First-principles data

Task: estimate the DFT (r2SCAN) result for ZrIrPtZn [I-4m2, no. 119].
Answer: cell volume per atom 15.9 Å^3/atom

Q: What does DFT (PBEsol) give for ordered Cd<sub>0.2</sub>Zn<sub>0.8</sub>S [R3m, no. 160]?
A: The cell volume per atom is 20.2 Å^3/atom.